DFT results

At the DFT-PBEsol level, the (11-20) facet of Sc2SbTe [R3m] (film 6.0 angstroms in thickness) shows a surface energy σ of 0.95 J m-2.
At the AM05 level, the (100) facet of Al6Ni3PtCo2 [P2/m] (film 6.1 angstroms in thickness) (remark: doubtful: it includes the strain energy of another functional's geometry) shows a surface energy σ of 2.16 J m-2.
According to DFT-r2SCAN, the (110) facet of Sc3BC3 [P4/mmm] (film 9.3 angstroms in thickness) has a surface energy σ of 1.26 J m-2.
At the DFT-HSE06 level, the (101) facet of Ta4HfSi3 [I4/mcm] (film 4.5 angstroms in thickness) (remark: doubtful: it includes the strain energy of another functional's geometry) shows a surface energy σ of 2.11 J m-2.
According to SevenNet-l3i5 (machine-learned potential), the (110) surface of Rh5Ni [P4/mmm] (7.5 Å film) has a surface energy σ of 1.91 J m-2.
According to r2SCAN+rVV10, the (110) facet of FeAgCs2Cl6 [Fm-3m] (film 10.7 angstroms in thickness) (remark: not the ground state; doubtful: it includes the strain energy of another functional's geometry) has a surface energy σ of 0.33 J m-2.
According to r2SCAN+rVV10, the (100) surface of Sr2CuCrO3S [P4/nmm] (9.7 Å film) (remark: doubtful: it includes the strain energy of another functional's geometry) has a surface energy σ of 1.21 J m-2.
According to AM05, the (10-10) facet of La2BaSe3 [P-3m1] (film 11.3 angstroms in thickness) (remark: doubtful: it includes the strain energy of another functional's geometry) has a surface energy σ of 1.17 J m-2.
According to DFT-r2SCAN, the (100) facet of VWO4 [Pmn2_1] (film 5.6 angstroms in thickness) has a surface energy σ of 1.26 J m-2.
According to BEEF-vdW, the (10-10) facet of W6Ta [R-3] (film 10.3 angstroms in thickness) (remark: doubtful: it includes the strain energy of another functional's geometry) has a surface energy σ of 3.60 J m-2.
According to optB86b-vdW, the (010) surface of MoCr [Cmmm] (10.7 Å film) (remark: doubtful: it includes the strain energy of another functional's geometry) has a surface energy σ of 3.10 J m-2.
At the DFT-HSE06 level, the (001) facet of RhTi [Cmcm] (film 8.5 angstroms in thickness) (remark: doubtful: it includes the strain energy of another functional's geometry) shows a surface energy σ of 2.28 J m-2.
According to MACE-MPA-0 (machine-learned potential), the (100) facet of Hg2CdS3 [Imm2] (film 4.1 angstroms in thickness) has a surface energy σ of 0.16 J m-2.
According to MACE-MPA-0 (machine-learned potential), the (001) facet of PtZrGe [Pnma] (film 15.3 angstroms in thickness) has a surface energy σ of 1.84 J m-2.
At the DFT-r2SCAN level, the (110) surface of RbNa4I5 [C2/m] (8.8 Å film) shows a surface energy σ of 0.22 J m-2.
At the HISS level, the (001) facet of Hf2Sc3N4 [C2/m] (film 13.4 angstroms in thickness) (remark: doubtful: it includes the strain energy of another functional's geometry) shows a surface energy σ of 2.16 J m-2.
At the BLYP level, the (11-20) surface of SrFeO6I [P312] (7.8 Å film) (remark: not the ground state; doubtful: it includes the strain energy of another functional's geometry) shows a surface energy σ of -0.01 J m-2.
According to SevenNet-l3i5+D3(BJ) (machine-learned potential), the (10-11) facet of Ca3N2 [P-3m1] (film 8.9 angstroms in thickness) has a surface energy σ of 0.86 J m-2.
According to PET-OMat-S (machine-learned potential), the (11-20) surface of ZnMoF6 [R-3] (7.8 Å film) has a surface energy σ of 0.58 J m-2.
At the DFT-PBEsol level, the (110) facet of GaMn2V [Fm-3m] (film 8.1 angstroms in thickness) (remark: doubtful) shows a surface energy σ of 2.50 J m-2.
At the DFT-HSE06 level, the (10-10) facet of Sc2SiSe [R-3m] (film 10.9 angstroms in thickness) (remark: doubtful: it includes the strain energy of another functional's geometry) shows a surface energy σ of 1.70 J m-2.
At the DFT-r2SCAN level, the (110) surface of Pd5Zn4Al [P4/mmm] (4.4 Å film) shows a surface energy σ of 1.35 J m-2.
According to HISS, the (100) surface of SrAgTeF [P4/nmm] (10.7 Å film) (remark: doubtful: it includes the strain energy of another functional's geometry) has a surface energy σ of 0.55 J m-2.
According to r2SCAN+SOC, the (001) facet of AgMgBa [Pnma] (film 9.0 angstroms in thickness) (remark: doubtful: it includes the strain energy of another functional's geometry) has a surface energy σ of 0.55 J m-2.